Computed values

According to r2SCAN+rVV10, Al(110) slab, initially bare, with F surface coverage of 6.7 atoms per square nanometre (A = 0.90 nm² per surface cell) (remark: a rebuilt layer, which a real surface needn't reach; from a provisional projection) has a mean ICOHP of the intact back bonds to Al before the modification (lifted surface Al bonded to 5 F of the added atoms) of -2.68 eV and a mean ICOHP of the intact back bonds to Al after the modification (lifted surface Al bonded to 5 F of the added atoms) of -0.38 eV.